Computed values

Task: estimate the B3LYP-D4/C-PCM result for TS3 (TaO(OH)<sub>2</sub>-OTaO(OH)<sub>2</sub> + H<sub>3</sub>PO<sub>4</sub>, Ta–O cleavage path, Ta<sub>2</sub>O<sub>5</sub> cluster model, aq.) (3 further explicit waters, etchant at 1 mol/L, a path on which the metal first binds the new group; at this point: Ta-O breaks).
Answer: imaginary-mode frequency ν<sub>i</sub> (magnitude) 96 1/cm

Q: What does ωB97X-D3(BJ) give for the transition state of the gas-phase ligand exchange InCl3 + SiH2I2 → InCl2I + SiH2ClI (singlet path)?
A: The absolute frequency of the imaginary mode is 130 1/cm and the Hirshfeld charge of the first reactant fragment is -0.09 e.

Q: What does ωB97X-D3(BJ) give for the transition state of the gas-phase silylation Ni(CH2CHCH2)Cp + SiHCl3 → Ni(SiCl3)Cp + CH3CHCH2 (on the singlet potential energy surface)?
A: The absolute frequency of the imaginary mode is 748 1/cm, the r(Ni–H) for the extra bond linking the two reactants is 1.42 Å, the Ni–H Mayer BO (additional inter-reactant bond) is 0.63, the r(C–Si) for the extra bond linking the two reactants is 2.93 Å, the C–Si Mayer BO (additional inter-reactant bond) is 0.15 and the Hirshfeld charge of the first reactant fragment is 0.10 e.

Q: What does ωB97X-D3(BJ) give for the transition state of the gas-phase ligand exchange Ti(CH3)Cl3 + Zn(C2H5)2 → Ti(C2H5)Cl3 + Zn(C2H5)(CH3) (singlet path)?
A: The absolute frequency of the imaginary mode is 36 1/cm, the r(Ti–Zn) for the extra bond linking the two reactants is 2.76 Å, the Ti–Zn Mayer BO (additional inter-reactant bond) is 0.16, the r(Cl–Zn) for the extra bond linking the two reactants is 2.56 Å, the Cl–Zn Mayer BO (additional inter-reactant bond) is 0.25 and the Hirshfeld charge of the first reactant fragment is -0.17 e.

Task: estimate the ωB97X-D3(BJ) result for the transition state of the gas-phase ligand exchange AlH(CH3CH(CH3)O)(CH3) + SiH4 → AlH2(CH3CH(CH3)O) + SiH3CH3 (singlet path).
Answer: absolute frequency of the imaginary mode 382 1/cm, r(Al–Si) for the extra bond linking the two reactants 2.62 Å, Al–Si Mayer BO (additional inter-reactant bond) 0.33 and Hirshfeld charge of the first reactant fragment 0.03 e

Q: What does ωB97X-D3(BJ) give for the transition state of the gas-phase addition MoO2Br2 + HCOOH → MoO(HCOO)(OH)Br2 (singlet path)?
A: The absolute frequency of the imaginary mode is 53 1/cm and the Hirshfeld charge of the first reactant fragment is 0.07 e.

Task: estimate the ωB97X-V result for the transition state of the gas-phase ligand exchange WH(O)Cl3 + AlH3 → WH2(O)Cl2 + AlH2Cl (singlet path).
Answer: absolute frequency of the imaginary mode 91 1/cm and Hirshfeld charge of the first reactant fragment 0.10 e

Task: estimate the ωB97X-D3(BJ) result for the gas-phase insertion TS for SiBr<sub>4</sub> + SiF<sub>2</sub> → SiBr<sub>3</sub>SiBrF<sub>2</sub> (on the singlet potential energy surface).
Answer: absolute frequency of the imaginary mode 136 1/cm and Hirshfeld charge of the first reactant fragment -0.01 e

Q: What does ωB97X-D3(BJ) give for the TS of the protolysis ZrCl<sub>4</sub>(g) + HBr(g) → ZrBrCl<sub>3</sub>(g) + HCl(g) (on the singlet potential energy surface)?
A: The absolute frequency of the imaginary mode is 395 1/cm and the Hirshfeld charge of the first reactant fragment is -0.02 e.

Q: What does ωB97X-V give for the transition structure for Ru(NH2)2Cl4 formation from RuCl4 and N2H4 by gas-phase oxidative addition (S = 0 pathway, step 1 of 2) (remark: spin-contaminated)?
A: The absolute frequency of the imaginary mode is 157 1/cm, the Hirshfeld charge of the first reactant fragment is -0.33 e and the unsigned net spin population on reactant 1's atoms is 0.04.

Q: What does ωB97X-D3(BJ) give for the transition state of the gas-phase abstraction NbH3Cp2 + NH2 → NbH2Cp2 + NH3 (reaction path with spin multiplicity 2)?
A: The absolute frequency of the imaginary mode is 112 1/cm, the Hirshfeld charge of the first reactant fragment is 0.05 e and the spin density summed over the first reactant's atoms is 0.14.

Task: estimate the B3LYP-D4/C-PCM result for TS1 (Ga(OH)<sub>2</sub>(H<sub>2</sub>O)-NHGa(OH)<sub>2</sub>(H<sub>2</sub>O) + HBr, Ga–N cleavage, GaN cluster model, aq.) (3 further explicit waters, etchant at 1 mol/L, its parts already together, a path on which the metal first binds the new group; at this point: Ga-Br forms).
Answer: imaginary-mode frequency ν<sub>i</sub> (magnitude) 35 1/cm

Task: estimate the ωB97X-D3(BJ) result for the transition state of the gas-phase protolysis TaH3Cp2 + CH3CH2OH → TaH2(CH3CH2O)Cp2 + H2 (singlet path).
Answer: absolute frequency of the imaginary mode 744 1/cm, r(Ta–H) for the extra bond linking the two reactants 2.12 Å, Ta–H Mayer BO (additional inter-reactant bond) 0.20 and Hirshfeld charge of the first reactant fragment 0.20 e

Task: estimate the ωB97X-D3(BJ) result for the first-order saddle point on the gas-phase ligand-exchange pathway from SiF<sub>4</sub> + AlI<sub>3</sub> to SiF<sub>3</sub>I + AlFI<sub>2</sub> (on the singlet potential energy surface).
Answer: absolute frequency of the imaginary mode 82 1/cm and Hirshfeld charge of the first reactant fragment -0.10 e

Task: estimate the ωB97X-D3(BJ) result for the transition state of the gas-phase reaction CoCp(CO)2 + Si(OH)(OSiH3)3 → Co(OH)(CO)2 + Si(OSiH3)3(cyclo[CHCHCHCHCH]) (singlet path; second reactant: a molecular model of a lone silanol; surface modeled: silica) (remark: another of the model's groups binds in the highest saddle, which may lie too low).
Answer: absolute frequency of the imaginary mode 105 1/cm, r(Co–Si) for the extra bond linking the two reactants 2.53 Å, Co–Si Mayer BO (additional inter-reactant bond) 0.17, r(C–Si) for the extra bond linking the two reactants 2.55 Å, C–Si Mayer BO (additional inter-reactant bond) 0.16 and Hirshfeld charge of the first reactant fragment 0.18 e

Q: What does ωB97X-D3(BJ) give for the TS of the protolysis Al(CH<sub>3</sub>O)(CH<sub>3</sub>)Cl(g) + CH<sub>3</sub>OH(g) → Al(CH<sub>3</sub>O)<sub>2</sub>Cl(g) + CH<sub>4</sub>(g) (on the singlet potential energy surface)?
A: The absolute frequency of the imaginary mode is 1345 1/cm, the r(Al–H) for the extra bond linking the two reactants is 1.79 Å, the Al–H Mayer BO (additional inter-reactant bond) is 0.16 and the Hirshfeld charge of the first reactant fragment is -0.04 e.